First-principles data

[PBEsol + Boltzmann transport with a constant mean free path] La2CuGe6 (Amm2), r2SCAN structure, axes b < a < c (remark: the same calculation in r2SCAN missed its lab check; so anisotropic that a polycrystal's value can lie far from the mean): nH(295 K) from the magnitude of the mean Hall coefficient = 0.665 ×10²² cm⁻³, Hall mobility at 295 K normalized to a 1 nm mean free path = 3.71 cm²/Vs
[LAK + Boltzmann transport with a constant mean free path] β1-NiZn, r2SCAN-optimized geometry (remark: the same calculation in r2SCAN missed its lab check; so anisotropic that a polycrystal's value can lie far from the mean): nH(295 K) from the magnitude of the mean Hall coefficient = 27.9 ×10²² cm⁻³, Hall mobility at 295 K normalized to a 1 nm mean free path = 0.225 cm²/Vs
[r2SCAN with spin–orbit coupling + Boltzmann transport with a constant mean free path] CaPtAs (I4_1md), r2SCAN-optimized geometry (remark: the same calculation in r2SCAN missed its lab check; so anisotropic that a polycrystal's value can lie far from the mean): nH(295 K) from the magnitude of the mean Hall coefficient = 1.42 ×10²² cm⁻³, Hall mobility at 295 K normalized to a 1 nm mean free path = 1.82 cm²/Vs
[PBEsol + Boltzmann transport with a constant mean free path] Ta5B6 (Cmmm), crystal structure from r2SCAN, cell edges a, c, b in order of increasing length (remark: the same calculation in r2SCAN missed its lab check): nH(295 K) from the magnitude of the mean Hall coefficient = 2.24 ×10²² cm⁻³, Hall mobility at 295 K normalized to a 1 nm mean free path = 2.20 cm²/Vs
[PBEsol + Boltzmann transport with a constant mean free path] LiIrAl2 (Fm-3m), r2SCAN-optimized geometry (remark: the same calculation in r2SCAN missed its lab check): nH(295 K) from the magnitude of the mean Hall coefficient = 14.6 ×10²² cm⁻³, Hall mobility at 295 K normalized to a 1 nm mean free path = 0.507 cm²/Vs
[LAK + Boltzmann transport with a constant mean free path] LaNiSi (I4_1md), r2SCAN-optimized geometry (remark: the same calculation in r2SCAN missed its lab check): nH(295 K) from the magnitude of the mean Hall coefficient = 3.31 ×10²² cm⁻³, Hall mobility at 295 K normalized to a 1 nm mean free path = 0.926 cm²/Vs
[r2SCAN + Boltzmann transport with a constant mean free path] Al3Ni (Pnma), r2SCAN structure, axes c < a < b (remark: this method missed its lab check): nH(295 K) from the magnitude of the mean Hall coefficient = 1.57 ×10²² cm⁻³, Hall mobility at 295 K normalized to a 1 nm mean free path = 2.61 cm²/Vs
[HSE06 + Boltzmann transport with a constant mean free path] HfNiP (Pnma), after r2SCAN structural relaxation, unit cell with b < a < c (remark: the same calculation in r2SCAN missed its lab check): nH(295 K) from the magnitude of the mean Hall coefficient = 2.07 ×10²² cm⁻³, Hall mobility at 295 K normalized to a 1 nm mean free path = 1.35 cm²/Vs